Computed values

Formula, System, Functional, Remark, Segregation energy from the film's middle (negative if favorable) [eV per Sm]
Pca2_1 HfO₂ (001) slab in vacuum (6 cation layers), "c polar, 52 Å² 1×2 cell, 2 × (OH⁻ on the P+ surface, H⁺ on the P− surface), 2 Sm replacing Hf in the outermost cation layer at P−, 1 oxygen vacancy per cell", PBEsol on r2SCAN+rVV10 geometries, the same calculation in r2SCAN+rVV10 missed its lab check; the doped film is only metastable with the dopants in the middle, -0.340